Compound; Space group; Case; Functional; Heat of solution of Tl on Y's site [eV]; Heat of solution of Tl on Y's site at saturation [eV]; Change of volume by one atom of Tl on Y's site [Å³]; Binding energy of Tl on Y's site with a vacancy [eV]
YGa₂; P6/mmm; dilute Tl impurity; r2SCAN; 1.49; 1.49; 9.7; 0.21